Simulation summary

## In4As3Bi (space group Amm2)
GFN1-xTB (tight binding) results
softest optical mode frequency at q = 0 (negative if unstable): -27.47 cm^-1

## AgFr2AsCl6 (space group Fm-3m), ε_biax = -1.2% in the (001) plane
PET-MAD-S 1.6+D3(BJ) (machine-learned potential) results
strain energy: 2.105 meV atom⁻¹
avg. in-plane stress (+ = tension): -1.012 GPa

## Al2RhNb (space group P4/mmm)
DFT-HSE06 results
density of electronic states g(E) within roughly 0.2 eV on either side of the Fermi level: 0.266 states/eV per atom
G_VRH: 96.37 GPa
Hill Young's modulus EH: 245.5 GPa
elastic modulus C11: 327.1 GPa
elastic modulus C12: 97.67 GPa
elastic modulus C13: 134.2 GPa

## Al2Ru (space group I4/mmm), +1.5% [001] uniaxial strain
N12 results
remark: without LO-TO splitting
highest optical phonon frequency at Γ: 438 cm^-1